DFT results

La4Mg3Al (space group P4/mmm) | r2SCAN | occupation n_5d per La atom 2.6 | lanthanum 5d band centre (filled states only, Fermi level at zero) -1.25 eV | occupation n_4f per La atom 0.1 | lanthanum 4f band centre (filled states only, Fermi level at zero) -0.75 eV | occupation n_3p per Al atom 2.0 | aluminum 3p band centre (filled states only, Fermi level at zero) -1.50 eV